Simulation summary

r2SCAN with HSE06 band edges run on ferroelectric LiTaO3 (R3c), substitutional W impurity at the Ta site, in the growth that favours it most finished: formation energy at the VBM for charge state +1 = -3.63 eV, formation energy at the VBM for charge state 0 = 0.67 eV, formation energy at the VBM for charge state -1 = 5.19 eV, formation energy at the VBM for charge state -2 = 9.95 eV
r2SCAN with HSE06 band edges run on rock-salt ScN (Fm-3m), O on N's site, in the growth that favours it most (remark: further charges may be stable; Its formation energy is below zero at every Fermi level, so either the crystal takes up this defect in bulk, or a competing phase that would limit it isn't listed) finished: formation energy at the VBM for charge state 0 = -0.47 eV
r2SCAN with HSE06 band edges run on rhombohedral HgCd2O3 (R-3m), O vacancy, site 3b at 0 0 0.5, in equilibrium with the phases into which the crystal would decompose (remark: further charges may be stable) finished: formation energy at the VBM for charge state +1 = 0.14 eV
r2SCAN with HSE06 band edges run on defect chalcopyrite ZnGa2Se4 (I-4), Mn on Zn's site, in the growth that favours it most (remark: further charges may be stable) finished: formation energy at the VBM for charge state +2 = 0.46 eV, formation energy at the VBM for charge state +1 = 0.11 eV, formation energy at the VBM for charge state 0 = 0.01 eV
r2SCAN+rVV10 with HSE06 band edges run on orthorhombic CaHAsO4·H2O (Pbcn), Ca self-interstitial, in the growth that favours it most (remark: further charges may be stable) finished: formation energy at the VBM for charge state +1 = -0.48 eV
r2SCAN with HSE06 band edges run on monoclinic Li3SbO4 (P2/c), O self-interstitial, in the growth that favours it most (remark: further charges may be stable) finished: formation energy at the VBM for charge state +1 = 1.24 eV
r2SCAN with HSE06 band edges run on triclinic Bi3TaO7 (P-1), Bi self-interstitial, in the growth that favours it most (remark: further charges may be stable) finished: formation energy at the VBM for charge state +2 = -0.26 eV
r2SCAN with HSE06 band edges run on orthorhombic SnB4O7 (Pmn21), Sn self-interstitial, in the growth that favours it most (remark: further charges may be stable) finished: formation energy at the VBM for charge state +4 = -1.73 eV, formation energy at the VBM for charge state +3 = 0.32 eV
r2SCAN with HSE06 band edges run on monoclinic Y2OS2 (P21/c), S self-interstitial, in the growth that favours it most (remark: further charges may be stable) finished: formation energy at the VBM for charge state +2 = 0.31 eV
r2SCAN with HSE06 band edges run on wolframite-type InVO4, In self-interstitial, in the growth that favours it most (remark: further charges may be stable) finished: formation energy at the VBM for charge state +2 = -1.84 eV
r2SCAN with HSE06 band edges run on orthorhombic CsCdP3O9 (Pnma), O vacancy, site 4c at 0.36 0.25 0.57, in the growth that favours it most (remark: further charges may be stable) finished: formation energy at the VBM for charge state +2 = -3.11 eV
r2SCAN with HSE06 band edges run on rhombohedral RhF3 (R-3c), Rh self-interstitial, in the growth that favours it most finished: formation energy at the VBM for charge state +2 = 1.28 eV
r2SCAN with HSE06 band edges run on tetragonal Hf2ON2 (I4/mmm), substitutional Si impurity at the N site, in the growth that favours it most finished: formation energy at the VBM for charge state +2 = 2.03 eV, formation energy at the VBM for charge state +1 = 4.36 eV
r2SCAN with HSE06 band edges run on Zn3WN4 (Pmn21), interstitial N, in equilibrium with the phases into which the crystal would decompose (remark: further charges may be stable) finished: formation energy at the VBM for charge state +3 = 1.51 eV
r2SCAN with HSE06 band edges run on trigonal Li2Pt(IO3)6 (P3), antisite Pt on the Li sublattice, site 1b at 1/3 2/3 0.45, in equilibrium with the phases into which the crystal would decompose (remark: further charges may be stable) finished: formation energy at the VBM for charge state +1 = 0.68 eV
r2SCAN with HSE06 band edges run on trigonal BaTa2O6 (P-31m), Ba self-interstitial, in the growth that favours it most (remark: further charges may be stable) finished: formation energy at the VBM for charge state +1 = -0.31 eV
r2SCAN with HSE06 band edges run on monoclinic LiTa3O8 (C2/c), substitutional Ti impurity at the Ta site, site 8f at 0.24 0.09 0.75, in the growth that favours it most finished: formation energy at the VBM for charge state +3 = -1.04 eV, formation energy at the VBM for charge state +2 = -0.29 eV, formation energy at the VBM for charge state +1 = 0.57 eV
r2SCAN with HSE06 band edges run on SrAgAsO4 (Cmcm), Cr on As's site, in equilibrium with the phases into which the crystal would decompose finished: formation energy at the VBM for charge state 0 = 1.04 eV
r2SCAN+rVV10 with HSE06 band edges run on monoclinic MgBe2Te3 (Cc), Be self-interstitial, in the growth that favours it most finished: formation energy at the VBM for charge state +2 = 0.27 eV, formation energy at the VBM for charge state +1 = 1.67 eV
r2SCAN with HSE06 band edges run on rhombohedral Ga3O3(PO4) (R3m), substitutional vanadium impurity at the Ga site, in the growth that favours it most finished: formation energy at the VBM for charge state 0 = 0.26 eV
r2SCAN with HSE06 band edges run on olivine-type Mg2SiS4, antisite Mg on the Si sublattice, in the growth that favours it most finished: formation energy at the VBM for charge state +4 = 1.11 eV
r2SCAN with HSE06 band edges run on monoclinic LiTiF5 (C2/c), substitutional Nb impurity at the Ti site, in the growth that favours it most (remark: further charges may be stable) finished: formation energy at the VBM for charge state +1 = -4.27 eV, formation energy at the VBM for charge state 0 = 1.19 eV
r2SCAN with HSE06 band edges run on monoclinic ErMoO4Cl (C2/m), substitutional S impurity at the Cl site, in the growth that favours it most finished: formation energy at the VBM for charge state +2 = -0.73 eV, formation energy at the VBM for charge state +1 = 0.00 eV
r2SCAN with HSE06 band edges run on BaWO4 (P21/c), Nb on W's site, site 4e at 0.01 0.16 0.42, in the growth that favours it most finished: formation energy at the VBM for charge state 0 = 1.69 eV, formation energy at the VBM for charge state -1 = 2.99 eV
r2SCAN+rVV10 with HSE06 band edges run on rhombohedral Bi6TeO12 (R-3), substitutional Fe impurity at the Te site, in the growth that favours it most (remark: further charges may be stable) finished: formation energy at the VBM for charge state +2 = 1.12 eV, formation energy at the VBM for charge state +1 = 1.70 eV, formation energy at the VBM for charge state 0 = 3.04 eV, formation energy at the VBM for charge state -1 = 3.16 eV, formation energy at the VBM for charge state -2 = 4.74 eV, formation energy at the VBM for charge state -3 = 6.37 eV
r2SCAN with HSE06 band edges run on orthorhombic AgNb3O8 (Ibam), O vacancy, site 8j at 0.11 0.57 0, in equilibrium with the phases into which the crystal would decompose finished: formation energy at the VBM for charge state +2 = -1.82 eV
r2SCAN with HSE06 band edges run on monoclinic Ba2TiO4 (P21/c), substitutional K impurity at the Ba site, site 4e at 0.31 0.16 0.07, in the growth that favours it most finished: formation energy at the VBM for charge state +1 = 0.43 eV
r2SCAN with HSE06 band edges run on rhombohedral ZnInGaO4 (R3m), substitutional Cr impurity at the Zn site, in the growth that favours it most finished: formation energy at the VBM for charge state +3 = -4.79 eV, formation energy at the VBM for charge state +2 = -4.07 eV, formation energy at the VBM for charge state +1 = -1.76 eV
r2SCAN with HSE06 band edges run on β-Zn2P2O7 (C2/m), S on O's site, site 8j at 0.22 0.15 0.22, in the growth that favours it most finished: formation energy at the VBM for charge state +1 = -0.04 eV
r2SCAN with HSE06 band edges run on orthorhombic MgPd2PtO6 (Cmmm), antisite Pt on the Pd sublattice, in equilibrium with the phases into which the crystal would decompose (remark: further charges may be stable) finished: formation energy at the VBM for charge state 0 = 0.06 eV
r2SCAN with HSE06 band edges run on tetragonal Cu2HgO4 (I41/a), antisite Cu on the Hg sublattice, in equilibrium with the phases into which the crystal would decompose finished: formation energy at the VBM for charge state 0 = 1.23 eV
r2SCAN with HSE06 band edges run on triclinic K3Ge(OH)S3·H2O (P-1), antisite S on the O sublattice, site 2i at 0.4 0.0 0.29, in equilibrium with the phases into which the crystal would decompose (remark: further charges may be stable) finished: formation energy at the VBM for charge state +1 = -0.02 eV, formation energy at the VBM for charge state 0 = 0.83 eV